Simulation summary

- SiC (P63mc), O_C at an a-type edge threading dislocation, 4H, Burgers vector b = 1/3⟨11-20⟩, dislocation line ∥ [0001], (1-100) glide plane, most stable core found, one defect every 10.1 Å along the dislocation: r²SCAN nearest-neighbor distance of O at the dislocation core, charge state 0 1.73 Å, Löwdin atomic charge of O at the dislocation core (defect charge state 0) -0.72 e, core-centre distance of the minimum-energy site, charge 0 2.2 Å, excess Voronoi volume of its most stable site in the clean dislocation core, for charge state 0 17.8 %